DFT-LDA predicts that Be₃Cd₃SeTe₅ [P3m1, No. 156] (on the lattice of Be3Zn3SeTe5) has an orientationally averaged effective hole mass (harmonic average) of 0.355 m_e.
GGA-PBEsol predicts that Mg2SnSiN4 [Aem2] (remark: doubtful) has an orientationally averaged effective hole mass (harmonic average) of 0.906 m_e.
DFT-LDA predicts that ordered Zr₀.₅Ti₀.₅O₂ [P4̄2₁m, No. 113] (-1% uniaxial strain along [001]) has an orientationally averaged effective hole mass (harmonic average) of 2.505 m_e.
GGA-PBEsol gives LuAgOSe [P4/nmm, No. 129] (remark: doubtful) an orientationally averaged effective hole mass (harmonic average) of 0.333 m_e.
GGA-PBEsol gives Ca₂Zr₂S₃O₃ [Fmm2, No. 42] (remark: doubtful) an orientationally averaged effective hole mass (harmonic average) of 0.714 m_e.
HSEsol predicts that RbN₃ [R3̄m, No. 166] (remark: doubtful) has an orientationally averaged effective hole mass (harmonic average) of 2.144 m_e.
vdW-DF3-opt2 predicts that SbAlO₃ [R3m, No. 160] (remark: doubtful) has an orientationally averaged effective hole mass (harmonic average) of 1.323 m_e.
GGA-PBEsol predicts that CsCl-type TlBr [Pm-3m] has an orientationally averaged effective hole mass (harmonic average) of 0.312 m_e. Experiment gives TlBr (Pm-3m) a hole mass of 0.7 m_e (cubic, polaron).